Crystal & Method & E$_{m}$ [eV] \\
\hline
C migration along O-Si⁴⁺-O in amorphous SiO$_{2}$ under +0.2% strain (model B, around site 100, Si-O-Si angles 140° and 138°) & HSE06 (VASP, on relaxed structures, arrangements: 3, test path: True) & 3.07 \\